DFT results

## La3In2 in Immm, -1.2% biaxial strain in the (010) plane
WC results
mean density of states in a window of roughly ±0.2 eV centred on E$_{F}$: 0.938 states/eV per atom